Computed values

Q: What does PBEsol ΔSCF on r2SCAN+rVV10 geometries give for a surface Zr atom (bonded to 4 O, and to Cl of the adsorbate; 0.5 Å below the adsorbate-free surface's top heavy atom) beside reacted MoO2Cl2 (split into ClMoO2 (on O and Zr) and Cl (on Zr)) on bare monoclinic ZrO2(001) (coverage 0.93 per nm²) (remark: its lab check passed, but had no case like this; the surface is metastable, as it has a lower form; its calibration, in a metal, may not carry over; other products may be lower; less sure for a transition metal in a compound)?
A: The E_B(Zr 3d5/2) (adsorbate-free surface E_vac = 0, calibrated to one experimental line) is 187.00 eV.